DFT results

Crystal, Symmetry, Method, Paramagnet's gap by DMFT [eV], Largest instantaneous local moment along one axis by DMFT [μB], Paramagnet's largest lasting local moment along one axis by DMFT [μB]
AlFe3Ni4, No. 139, "PBEsol+DMFT at 600 K with a fixed double counting, paramagnetic", 0.0, 2.64, 2.33
Ge6Mn6Sc, No. 191, "r²SCAN+DMFT at 600 K with a fixed double counting, paramagnetic", 0.0, 2.48, 1.68